{"formula": "the gas-phase dissociative ionization e⁻ + MoBr2(CO) → MoBr(CO)⁺ + Br + 2 e⁻", "xc": "r2SCAN-D4//ωB97X-D3(BJ)", "remark": "not checked against measurements", "thermodynamic threshold energy at 0 K [eV]": 11.13}
{"formula": "gas-phase ion-pair formation e⁻ + HfCl4(py) → HfCl3(py)⁺ + Cl⁻ + e⁻", "case": "py: pyridine", "xc": "PBE0-D3(BJ)//ωB97X-D3(BJ)", "remark": "not checked against measurements", "thermodynamic threshold energy at 0 K [eV]": 6.76}
{"formula": "gas-phase ion-pair formation e⁻ + BF3(OMe2) → BF3⁻ + Me2O⁺ + e⁻", "xc": "PBE0-D3(BJ)//ωB97X-D3(BJ)", "remark": "not checked against measurements", "thermodynamic threshold energy at 0 K [eV]": 10.57}
{"formula": "dipolar dissociation (DD) channel e⁻ + GeO(OH) → O⁻ + [Ge(OH)]⁺ + e⁻ (gas phase)", "xc": "PBE0-D3(BJ)//ωB97X-D3(BJ)", "remark": "not checked against measurements", "thermodynamic threshold energy at 0 K [eV]": 9.61}
{"formula": "gas-phase dissociative ionization e⁻ + GaMe(OAc) → Ga(OAc)⁺ + CH3 + 2 e⁻", "xc": "PBE0-D3(BJ)//ωB97X-D3(BJ)", "remark": "not checked against measurements", "thermodynamic threshold energy at 0 K [eV]": 9.93}
{"formula": "the gas-phase dissociative ionization e⁻ + MoCpBr2 → MoBr2 + Cp⁺ + 2 e⁻", "xc": "PBE0-D3(BJ)//ωB97X-D3(BJ)", "remark": "not checked against measurements", "thermodynamic threshold energy at 0 K [eV]": 12.04}
{"formula": "reaction PF3(g) + e⁻ → PF2⁻(g) + F(g)", "xc": "B2GP-PLYP-D3(BJ)//ωB97X-D3(BJ)", "remark": "not checked against measurements", "thermodynamic threshold energy at 0 K [eV]": 4.88}
{"formula": "dissociative electron attachment to gas-phase AlHCl2 yielding Cl⁻ and AlHCl", "xc": "r2SCAN-D4//ωB97X-D3(BJ)", "remark": "not checked against measurements", "thermodynamic threshold energy at 0 K [eV]": 1.40}
{"formula": "the gas-phase ion-pair formation e⁻ + Mg(NH2)(NEt2) → Mg(NEt2)⁺ (rearranged) + NH2⁻ + e⁻", "xc": "r2SCAN-D4//ωB97X-D3(BJ)", "remark": "not checked against measurements", "thermodynamic threshold energy at 0 K [eV]": 9.46}
{"formula": "gas-phase dissociative electron attachment e⁻ + TaF5(SMe2) → TaF4(SMe2) + F⁻", "xc": "B2GP-PLYP-D3(BJ)//ωB97X-D3(BJ)", "remark": "not checked against measurements", "thermodynamic threshold energy at 0 K [eV]": 2.91}
{"formula": "gas-phase dissociative ionization e⁻ + AlMe(OAc) → Al(OAc) + CH3⁺ + 2 e⁻", "xc": "CCSD(T)//ωB97X-D3(BJ)", "remark": "not checked against measurements", "thermodynamic threshold energy at 0 K [eV]": 11.64}
{"formula": "gas-phase electron-impact dissociative ionization GaH2 + e⁻ → H⁺ + GaH + 2e⁻", "xc": "CCSD(T)//ωB97X-D3(BJ)", "remark": "not checked against measurements", "thermodynamic threshold energy at 0 K [eV]": 15.23}
{"formula": "dissociative electron attachment to gas-phase ReO2F yielding O⁻ and ReOF", "xc": "B2GP-PLYP-D3(BJ)//ωB97X-D3(BJ)", "remark": "not checked against measurements", "thermodynamic threshold energy at 0 K [eV]": 5.78}
{"formula": "dissociative ionization of gas-phase RuBr2(CO)3 by electron impact to give RuBr(CO)3⁺ + Br + 2e⁻", "xc": "ωB97M-V//ωB97X-D3(BJ)", "remark": "not checked against measurements", "thermodynamic threshold energy at 0 K [eV]": 10.34}
{"formula": "gas-phase ion-pair formation e⁻ + Co(MeCp)(CO) → Co(CO)⁺ + MeCp⁻ + e⁻", "xc": "PBE0-D3(BJ)//ωB97X-D3(BJ)", "remark": "not checked against measurements", "thermodynamic threshold energy at 0 K [eV]": 9.01}
{"formula": "dissociative ionization of gas-phase ZrOF by electron impact to give ZrO⁺ + F + 2e⁻", "xc": "B2GP-PLYP-D3(BJ)//ωB97X-D3(BJ)", "remark": "not checked against measurements", "thermodynamic threshold energy at 0 K [eV]": 13.07}
{"formula": "reaction SbS2(g) + e⁻ → SbS⁻(g) + S(g)", "xc": "CCSD(T)//ωB97X-D3(BJ)", "remark": "not checked against measurements", "thermodynamic threshold energy at 0 K [eV]": 0.64}
{"formula": "gas-phase electron-impact dissociative ionization Rh(O)H + e⁻ → H⁺ + RhO + 2e⁻", "xc": "B2GP-PLYP-D3(BJ)//ωB97X-D3(BJ)", "remark": "not checked against measurements", "thermodynamic threshold energy at 0 K [eV]": 16.05}
{"formula": "the gas-phase dissociative electron attachment e⁻ + TiCl(OEt) → TiCl⁻ + OEt", "xc": "CCSD(T)//ωB97X-D3(BJ)", "remark": "not checked against measurements; a structure keeps a stray imaginary mode", "thermodynamic threshold energy at 0 K [eV]": 3.84}
{"formula": "gas-phase dissociative electron attachment e⁻ + InMe2(NiPr2) → InMe2⁻ + NiPr2", "xc": "B2GP-PLYP-D3(BJ)//ωB97X-D3(BJ)", "remark": "not checked against measurements", "thermodynamic threshold energy at 0 K [eV]": 1.50}
{"formula": "dissociative ionization of gas-phase SiHFI by electron impact to give SiHI⁺ + F + 2e⁻", "xc": "r2SCAN-D4//ωB97X-D3(BJ)", "remark": "not checked against measurements", "thermodynamic threshold energy at 0 K [eV]": 13.83}
{"formula": "gas-phase dissociative ionization e⁻ + BMeF2 → BF2 + CH3⁺ + 2 e⁻", "xc": "CCSD(T)//ωB97X-D3(BJ)", "remark": "not checked against measurements", "thermodynamic threshold energy at 0 K [eV]": 14.47}
{"formula": "the gas-phase ion-pair formation e⁻ + PbF2 → PbF⁺ + F⁻ + e⁻", "xc": "CCSD(T)//ωB97X-D3(BJ)", "remark": "not checked against measurements", "thermodynamic threshold energy at 0 K [eV]": 8.63}
{"formula": "the gas-phase dissociative electron attachment e⁻ + TiF(NMe2) → Ti(NMe2)⁻ + F", "xc": "ωB97M-V//ωB97X-D3(BJ)", "remark": "not checked against measurements", "thermodynamic threshold energy at 0 K [eV]": 5.73}